Simulation summary

mBJ gives ScGa4Al3N8 [Pm] a hole effective mass mh* harmonically averaged over directions of 0.855 m_0. TPSS gives cubic CdO4Sc2 [Fd-3m] (remark: doubtful) a hole effective mass mh* harmonically averaged over directions of 0.881 m_0. PBE+D3(BJ) predicts that trigonal MoSe2Te2W [P3m1] (+4.5% [11-20]/[0001] shear strain) has a hole effective mass mh* harmonically averaged over directions of 1.050 m_0, an energy relative to the unstrained structure of 3.606 meV atom⁻¹ and a shearing stress of 1.113 GPa. r2SCAN predicts that monoclinic Mo4SSe4Te3 [Pm] has a hole effective mass mh* harmonically averaged over directions of 1.088 m_0. r2SCAN+D3(BJ) gives tetragonal NbOCl3 (niobium oxytrichloride) [P-421m] (remark: doubtful) a hole effective mass mh* harmonically averaged over directions of 2.793 m_0. PBE gives orthorhombic O8SiSn3 [Immm] (+2.25% biaxial strain parallel to (001)) a hole effective mass mh* harmonically averaged over directions of 1.397 m_0, an energy relative to the unstrained structure of 15.93 meV atom⁻¹ and an average in-plane stress (tensile positive) of 9.227 GPa. GFN1-xTB (tight binding) gives Si5GeN8 [Pm] (+1.5% biaxial strain in the (001) plane) a hole effective mass mh* harmonically averaged over directions of 1.834 m_0, an energy relative to the unstrained structure of 5.113 meV atom⁻¹ and an average in-plane stress (tensile positive) of 4.662 GPa. PBEsol gives smithsonite (zinc carbonate) a hole effective mass mh* harmonically averaged over directions of 1.652 m_0.